First-principles data

We ran SOGGA on a Ru dopant on a Zn site in ZnTi2N MAX phase (1/8 substitution) and found that its average DOS within approximately ±0.4 eV of the Fermi level is 0.632 states/eV per atom.
When a neutral Ru-on-W antisite defect in IrRu5W2 [I4/mmm, #139] (32-atom supercell) is calculated with PBEsol, the average DOS within approximately ±0.4 eV of the Fermi level is 0.843 states/eV per atom.
We ran TM on HfTiNi2Si2 [Pmn21] and found that its average DOS within approximately ±0.4 eV of the Fermi level is 0.474 states/eV per atom.
We ran r²SCAN+rVV10 on ZnAu2Pt [P4mm, #99] and found that its average DOS within approximately ±0.4 eV of the Fermi level is 0.288 states/eV per atom.
When AuMg3 [P6_3cm, #185] is calculated with r2SCAN, the average DOS within approximately ±0.4 eV of the Fermi level is 0.295 states/eV per atom.
When Mn2NbHf [Fm-3m, #225] is calculated with PBEsol, the average DOS within approximately ±0.4 eV of the Fermi level is 0.856 states/eV per atom, the electron spin polarization in an energy window around E_F is -22.25 % and the maximum site-projected spin moment is 0.394 μB.
When a Mg dopant on an In site (4-fold site) in Sn3Au3CuIn2 [P3m1, #156] (1/8 substitution) is calculated with r2SCAN, the average DOS within approximately ±0.4 eV of the Fermi level is 0.336 states/eV per atom.
When Sr2Zn7In [P-4m2] is calculated with HSE06, the average DOS within approximately ±0.4 eV of the Fermi level is 0.404 states/eV per atom.
When Cr4ZnCuS8 [I-4m2, #119] is calculated with PBEsol, the average DOS within approximately ±0.4 eV of the Fermi level is 0.333 states/eV per atom, the electron spin polarization in an energy window around E_F is 84.25 % and the maximum site-projected spin moment is 2.617 μB.
When V2TiC2 [Immm, #71] is calculated with r²SCAN-L, the average DOS within approximately ±0.4 eV of the Fermi level is 0.453 states/eV per atom.
We ran OFR2 on a neutral C interstitial in Ta3HfSi2 [Fmm2, #42] (36-atom supercell) and found that its average DOS within approximately ±0.4 eV of the Fermi level is 0.516 states/eV per atom.
When CoNbP [P31m, #157] is calculated with PBEsol, the average DOS within approximately ±0.4 eV of the Fermi level is 0.783 states/eV per atom.
We ran HISS on Zn substituting for Nb in cubic perovskite BaNbO3 [Pm-3m] (1 in 8) (remark: doubtful) and found that its average DOS within approximately ±0.4 eV of the Fermi level is 0.101 states/eV per atom.
When neutral interstitial Ga in Ga3AgSr2Ge4 [P-4m2, #115] (30-atom supercell) is calculated with r2SCAN, the average DOS within approximately ±0.4 eV of the Fermi level is 0.266 states/eV per atom.
We ran vdW-DF-C09 on BiSn5Se6 [C2/m, #12] and found that its average DOS within approximately ±0.4 eV of the Fermi level is 0.293 states/eV per atom.
When a Pt dopant on a Rh site in Zn3RhLa2 [Pmm2, #25] (1/4 substitution) is calculated with r2SCAN, the average DOS within approximately ±0.4 eV of the Fermi level is 0.714 states/eV per atom.